Computed values

According to r2SCAN with HSE06's shift, a-HfO₂–Y₂O₃–SiO₂ (83.5 mol% HfO₂, 9.9 mol% Y₂O₃, 6.6 mol% SiO₂) (remark: a learned potential made the glass) has a calculated band gap energy by the Tauc method of 5.628 eV and a n at 633 nm of 2.042. According to r2SCAN with HSE06's shift, a-HfO₂–TiO₂–SiO₂ (53 mol% HfO₂, 25 mol% TiO₂, 22 mol% SiO₂) (remark: a learned potential made the glass) has a calculated band gap energy by the Tauc method of 4.299 eV and a n at 633 nm of 2.043. At the r2SCAN with HSE06's shift level, amorphous Si38Ba28Pb22Te12 oxide (remark: a learned potential made the glass) shows a calculated band gap energy by the Tauc method of 3.743 eV and a n at 633 nm of 1.847. At the r2SCAN with HSE06's shift level, a-(Ta₂O₅)₀.₄₅₅(Bi₂O₃)₀.₂₃₆(Al₂O₃)₀.₁₂₇(WO₃)₀.₁₈₂ (remark: a learned potential made the glass) shows a calculated band gap energy by the Tauc method of 4.226 eV and a n at 633 nm of 2.069. According to r2SCAN with HSE06's shift, a-(HfO₂)₀.₇₂₄(BaO)₀.₁₉₅(La₂O₃)₀.₀₈₁ (remark: a learned potential made the glass) has a calculated band gap energy by the Tauc method of 5.484 eV and a n at 633 nm of 1.999. According to r2SCAN with HSE06's shift, a-Al₀.₅₆Hf₀.₄₄O₀.₇₇N₀.₆₃ (remark: a learned potential made the glass) has a calculated band gap energy by the Tauc method of 3.842 eV and a n at 633 nm of 2.159. According to r2SCAN with HSE06's shift, a-Ge₄₉Sb₁₈Se₃₃ (at.%) (remark: a learned potential made the glass; this method failed a lab check: Tauc gap, between like materials) has a calculated band gap energy by the Tauc method of 0.354 eV. At the r2SCAN with HSE06's shift level, a-(Y₂O₃)₀.₃₂(Al₂O₃)₀.₂₈(HfO₂)₀.₄ (remark: a learned potential made the glass) shows a calculated band gap energy by the Tauc method of 5.737 eV and a n at 633 nm of 1.907. According to r2SCAN with HSE06's shift, a-(Nb₂O₅)₀.₃₆₁(BaO)₀.₃₆₇(SiO₂)₀.₂₇₂ (remark: a learned potential made the glass) has a calculated band gap energy by the Tauc method of 4.523 eV and a n at 633 nm of 1.902. At the r2SCAN with HSE06's shift level, amorphous B51Ti25Al24 oxide (remark: a learned potential made the glass) shows a calculated band gap energy by the Tauc method of 4.356 eV and a n at 633 nm of 1.770. According to r2SCAN with HSE06's shift, amorphous In85W15 oxide (remark: a learned potential made the glass) has a calculated band gap energy by the Tauc method of 3.032 eV and a n at 633 nm of 2.119. At the r2SCAN with HSE06's shift level, a-(Al₂O₃)₀.₄₁₅(Y₂O₃)₀.₂₁₁(HfO₂)₀.₂₉₃(TiO₂)₀.₀₈₁ (remark: a learned potential made the glass) shows a calculated band gap energy by the Tauc method of 4.550 eV and a n at 633 nm of 1.904. According to r2SCAN with HSE06's shift, a-Ge₁₈As₃₂Se₃₁S₁₉ (at.%) (remark: a learned potential made the glass; this method failed a lab check: Tauc gap, between like materials) has a calculated band gap energy by the Tauc method of 1.569 eV. According to r2SCAN with HSE06's shift, a-Ge₂₃Si₅Te₆₂Se₁₀ (at.%) (remark: a learned potential made the glass; this method failed a lab check: Tauc gap, between like materials) has a calculated band gap energy by the Tauc method of 0.788 eV. At the r2SCAN with HSE06's shift level, a-ZrO₂–TiO₂–HfO₂ (67 mol% ZrO₂, 17 mol% TiO₂, 16 mol% HfO₂) (remark: a learned potential made the glass) shows a calculated band gap energy by the Tauc method of 4.422 eV and a n at 633 nm of 2.201. According to r2SCAN with HSE06's shift, a-Si₀.₉₁B₀.₀₉O₀.₆₉N₀.₈₄ (remark: a learned potential made the glass) has a calculated band gap energy by the Tauc method of 4.932 eV and a n at 633 nm of 1.777. At the r2SCAN with HSE06's shift level, a-Ge₃₉Sb₂₈Te₁₃Se₂₀ (at.%) (remark: a learned potential made the glass; this method failed a lab check: Tauc gap, between like materials) shows a calculated band gap energy by the Tauc method of 0.480 eV. At the r2SCAN with HSE06's shift level, amorphous Ge22Te55Se23 (remark: a learned potential made the glass; this method failed a lab check: Tauc gap, between like materials) shows a calculated band gap energy by the Tauc method of 0.853 eV. At the r2SCAN with HSE06's shift level, a-Ge₆P₁₁Te₈₃ (at.%) (remark: a learned potential made the glass; this method failed a lab check: Tauc gap, between like materials) shows a calculated band gap energy by the Tauc method of 0.470 eV. According to r2SCAN with HSE06's shift, amorphous Hf74Lu18Ti8 oxide (remark: a learned potential made the glass) has a calculated band gap energy by the Tauc method of 4.376 eV and a n at 633 nm of 2.122. According to r2SCAN with HSE06's shift, a-(Ta₂O₅)₀.₄₄₂(HfO₂)₀.₄₅(Al₂O₃)₀.₁₀₉ (remark: a learned potential made the glass) has a calculated band gap energy by the Tauc method of 4.804 eV and a n at 633 nm of 2.053. According to r2SCAN with HSE06's shift, amorphous Al63Hf30Nb7 oxide (remark: a learned potential made the glass) has a calculated band gap energy by the Tauc method of 4.525 eV and a n at 633 nm of 1.884. At the r2SCAN with HSE06's shift level, a-Ge₄₄Sb₅Te₂₈Se₂₃ (at.%) (remark: a learned potential made the glass; this method failed a lab check: Tauc gap, between like materials) shows a calculated band gap energy by the Tauc method of 0.600 eV. At the r2SCAN with HSE06's shift level, a-(Al₂O₃)₀.₂₆₉(La₂O₃)₀.₂₆₉(ZrO₂)₀.₄₆₂ (remark: a learned potential made the glass) shows a calculated band gap energy by the Tauc method of 5.505 eV and a n at 633 nm of 1.965. According to r2SCAN with HSE06's shift, amorphous Ge24Te48S28 (remark: a learned potential made the glass; this method failed a lab check: Tauc gap, between like materials) has a calculated band gap energy by the Tauc method of 1.010 eV. At the r2SCAN with HSE06's shift level, a-Si₀.₉₂Ca₀.₀₈O₀.₅₂N₀.₉₃ (remark: a learned potential made the glass) shows a calculated band gap energy by the Tauc method of 4.620 eV and a n at 633 nm of 1.844. According to r2SCAN with HSE06's shift, amorphous Al69Ta13Zr10Sc8 oxide (remark: a learned potential made the glass) has a calculated band gap energy by the Tauc method of 5.162 eV and a n at 633 nm of 1.858. According to r2SCAN with HSE06's shift, a-(Al₂O₃)₀.₂₈₂(ZnO)₀.₃₈₅(HfO₂)₀.₃₃₃ (remark: a learned potential made the glass) has a calculated band gap energy by the Tauc method of 4.722 eV and a n at 633 nm of 1.886. At the r2SCAN with HSE06's shift level, amorphous Si57Zr22Mg21 oxynitride with 5% N (remark: a learned potential made the glass) shows a calculated band gap energy by the Tauc method of 5.294 eV and a n at 633 nm of 1.728. At the r2SCAN with HSE06's shift level, a-SiO₂–B₂O₃ (90.7 mol% SiO₂, 9.3 mol% B₂O₃) (remark: a learned potential made the glass) shows a calculated band gap energy by the Tauc method of 8.329 eV and a n at 633 nm of 1.472. At the r2SCAN with HSE06's shift level, amorphous Ge10Se76S14 (remark: a learned potential made the glass; this method failed a lab check: Tauc gap, between like materials) shows a calculated band gap energy by the Tauc method of 1.664 eV. According to r2SCAN with HSE06's shift, a-(La₂O₃)₀.₄₀₈(SiO₂)₀.₃₃₈(HfO₂)₀.₂₅₄ (remark: a learned potential made the glass) has a calculated band gap energy by the Tauc method of 5.596 eV and a n at 633 nm of 1.947.